First-principles data

r²SCAN+D3(BJ)-ATM predicts that a two-dimensional (2D) nanosheet of Hf<sub>2</sub>ZrSe<sub>6</sub> (P-31m, trigonal) (4 ML) has an ionization potential of 5.90 eV.

MACE-MPA-0 (machine-learned potential) predicts that a neutral In vacancy in In2GeSiO7 (Cm) (33-atom cell, from the pure elements) has an E<sub>form</sub> of 8.77 eV.

GGA-PBEsol gives an InAlO<sub>3</sub>(010) slab (Cc, monoclinic) (12.1 Å slab) a γ<sub>surf</sub> of 1.30 J/m^2.

GGA-PBEsol predicts that Na substituting for Ag in delafossite LuAgO2 (R-3m) (1 in 7) has an energy of substitution of -1.82 eV.

revTPSS gives a strontium disilicide(001) slab (P4<sub>3</sub>32, cubic) (4.9 Å slab) (remark: doubtful: it includes the strain energy of another functional's geometry) a γ<sub>surf</sub> of 0.86 J/m^2.

GGA-PBEsol predicts that rock-salt aluminum arsenide has a DOS near E<sub>F</sub> (about ±0.4 eV) of 0.365 states/eV per atom.

PET-OMat-S (machine-learned potential) gives a Pt<sub>Ru</sub> center in RuNiSi<sub>4</sub> (P4/mmm, tetragonal) (1 out of 4) an energy of substitution of -0.53 eV.

GGA-PBE predicts that niobium diselenide (P6<sub>3</sub>/mmc, hexagonal) (remark: doubtful: it includes the strain energy of another functional's geometry) has a formation energy of -0.85 eV per atom.

GGA-PBEsol gives Zn<sub>4</sub>CdS<sub>4</sub>Se (Cm, monoclinic) a V/N of 20.9 Å³ per atom.

GGA-PBEsol predicts that Ba<sub>4</sub>SnPbO<sub>8</sub> (Cmmm, orthorhombic) (remark: doubtful) has a reciprocal of the direction-averaged inverse hole effective mass of 1.591 m_0.

vdW-DF-C09 gives LaAg<sub>2</sub> (Fd-3m, cubic) a V/N of 22.3 Å³ per atom.

GGA-PBE gives a neutral S vacancy (site 3 of 3) in Hg6S3Se2Te (P3m1) (36-atom cell) a calculated energy separation between the highest filled and lowest empty states of 0.000 eV.

DFT-LDA predicts that a sheet of PbSnO2 (P21/m) (2 layers) has a calculated lowest direct band-gap energy E<sub>dir</sub> of 1.857 eV.

GGA-PBE gives a Br<sub>S</sub> center in a sheet of germanium monosulfide (1 out of 16) a unit-cell edge length a of 3.657 Å, a b lattice parameter of 4.448 Å, a vertical height h between the lowest and highest atoms of 3.876 Å, a mean dopant-site bond length (CN = 3) of 2.882 Å and a per-atom area change ΔA/A<sub>0</sub> of 0.394 %.

SevenNet-l3i5 (machine-learned potential) gives NbWS<sub>4</sub> (Cm, monoclinic) (remark: doubtful: it includes the strain energy of another functional's geometry) a formation energy of -0.89 eV per atom.

PBE+D3 gives a two-dimensional (2D) nanosheet of ordered InSe<sub>0.5</sub>S<sub>0.5</sub> (P-3m1, trigonal) (2 ML) a calculated band gap of 1.28 eV.

PET-OMAD-S+D3(BJ) (machine-learned potential) predicts that the (11-20) surface of InGaN2 (P3m1) (10.2 Å film) has a γ<sub>surf</sub> of 1.73 J/m^2.

optB88-vdW predicts that ordered Zn<sub>0.75</sub>Cd<sub>0.25</sub>Te (P-43m, cubic) (remark: doubtful: it includes the strain energy of another functional's geometry) has a formation energy of -0.53 eV per atom.

GGA-PBEsol predicts that a wurtzite magnesia(11-20) slab (6.6 Å slab) has an ionization potential of 5.64 eV. In experiments on MgO (Fm-3m), the ionisation energy is 6.7 eV (MIES).

rev-vdW-DF2 predicts that a two-dimensional (2D) nanosheet of CoSb<sub>2</sub>Te<sub>4</sub> (R-3m, rhombohedral) (layer number N = 1) has an electron work function of 4.24 eV.

GGA-PBE gives an AgSn<sub>2</sub>(110) slab (I4/mmm, tetragonal) (4.6 Å slab) an electron work function of 4.10 eV.

GGA-PBEsol gives a V<sub>P</sub><sup>0</sup> center in wurtzite aluminium phosphide (calculated in a cell of 36 atoms) (remark: doubtful) a net μ<sub>spin</sub> per cell of 0.249 Bohr magnetons and a largest local spin magnetic moment μ<sub>spin</sub> of 0.014 Bohr magnetons.

GGA-PBEsol gives a Cd<sub>Cu</sub> center in 3R delafossite CuYO<sub>2</sub> (doped with 14.3% cadmium) a unit-cell edge length a of 3.488 Å, a lattice constant c of 17.29 Å, a mean dopant-site bond length (CN = 2) of 2.197 Å and a ΔV/V (per-atom volumes) of 0.821 %.

GGA-PBEsol gives a Si<sub>Sb</sub> center in GST124 (R-3m, rhombohedral) (1 out of 8) a unit-cell edge length a of 4.191 Å, a lattice constant c of 39.27 Å, a mean dopant-site bond length (CN = 6) of 2.891 Å and a ΔV/V (per-atom volumes) of -1.424 %.